[HSEsol] SnSi3 [P3m1]: calculated band gap = 0.4 eV
[HSE06@PBE] CdZnGa4O8 [C2/m]: calculated band gap = 2.3 eV